Calculated properties

| formula | symmetry | case | functional | remark | result |
|---|---|---|---|---|---|
| Nb3Co3CuInSn2 | Imm2, #44 | (010) surface plane, non-spin-polarized | r²SCAN | may be polar | surface energy γ 2.0 J m⁻² |
| K6Li4Ba5Mg5H30 | I-4, #82 | - | r2SCAN+U ΔSCF, scaled to measurement | in a strongly distorted host | estimated position of the lowest-energy 4f–5d absorption of trivalent cerium 1.84 eV |
| rubidium perrhenate | I41/a, #88 | - | r²SCAN | - | cell volume per atom 19 A^3/atom |
| GaC2H6TeCl | P1, #1 | Zn incorporated on the Ga sublattice | a hydrogen-like model (on r2SCAN+rVV10's band mass) | a hydrogen-like estimate | acceptor ionisation energy (EA − EV) 0.22 eV; deepest defect level measured from the nearest band edge 0.22 eV |
| Al4BiSb3 | P-43m | (310) surface | r2SCAN+rVV10 | - | surface energy γ 0.8 J m⁻² |
| Ni7Pt4Te | P4/mmm | - | r²SCAN | - | density 14.06 g/cm³; decomposition energy (negative if stable) 93 meV atom⁻¹; cohesive energy of the solid 4.85 eV per atom; DOS(EF) 0.88 per eV per atom |
| La2Ir2Al | C2/c | - | r²SCAN | - | E_form -0.9 eV per atom |
| Ni16CoSi7O32 | P1, #1 | - | r2SCAN+U | - | magnetic moment 0.1 μB per atom |